Task: estimate the B1WC result for HgPb3Se3Te (R3m) (at 4 GPa).
Answer: cell volume per atom 24.9 Å3/atom